crystal & case & functional & remark & Z_eff per metal atom over its polar displacement [e] \\
\hline
an SnS-type monolayer of PbGeSe2 (Ge and Se above, Pb and Se below) & relaxed from a polar start & r²SCAN+rVV10 & not checked against measurements; another form is lower than the polar one & 4.6 \\
monolayer SnGeS2 in the SnS structure, Ge and S on top, Sn and S at the bottom & relaxed from a polar initial structure & DFT-LDA & not checked against measurements & 4.7 \\